* orthorhombic Be1 N1 Na1 (No. 64): r2SCAN shifted to the HSE06 gap index of refraction for a-polarized light (589 nm) 2.03, real part of the refractive index for E ∥ b at 589 nm 2.05, refractive index at 589 nm for light polarized along c 2.04
* KSr4(BO3)3 (Ama2): r2SCAN shifted to the HSE06 gap index of refraction for a-polarized light (589 nm) 1.70, real part of the refractive index for E ∥ b at 589 nm 1.70, refractive index at 589 nm for light polarized along c 1.73
* monoclinic Ca1 Cl6 H2 (No. 15): r2SCAN+rVV10 shifted to the HSE06 gap real part of the refractive index for E ∥ b at 589 nm 1.59, index of refraction at 589 nm for light polarized perpendicular to the ab-plane 1.60, index of refraction for a-polarized light (589 nm) 1.79
* trigonal Cl6 Ni1 Np1 (No. 162): r2SCAN+U+rVV10 shifted to the HSE06 gap refractive index at 589 nm (E ⊥ c) 1.82, refractive index at 589 nm for light polarized along c 1.98
* Na2Cd(SO4)2·4H2O (P21/c): r2SCAN shifted to the HSE06 gap refractive index for 589 nm light polarised at an angle of 37° to the a-axis 1.53, real part of the refractive index for E ∥ b at 589 nm 1.54, refractive index n for 589 nm light polarised at 46° to the c axis 1.54
* monoclinic Br2 Hf1 I2 (No. 13): r2SCAN+rVV10 shifted to the HSE06 gap real part of the refractive index for E ∥ b at 589 nm 2.19, refractive index for 589 nm light polarised at an angle of 35° to the a-axis 2.26, refractive index n for 589 nm light polarised at 16° to the c axis 2.32
* rhombohedral strontium selenide (No. 160): r2SCAN+rVV10 shifted to the HSE06 gap refractive index at 589 nm (E ⊥ c) 2.28, refractive index at 589 nm for light polarized along c 2.36 [observed: SrSe (Fm-3m): refractive index 2.22 (at 589 nm)]
* triclinic Ag1 F6 Sr2 (No. 2): r2SCAN shifted to the HSE06 gap refractive index for 589 nm light polarised at an angle of 42° to the b-axis 1.49, refractive index n for 589 nm light polarised at 52° to the c axis 1.60, refractive index n for 589 nm light polarised at 45° to the c axis 1.67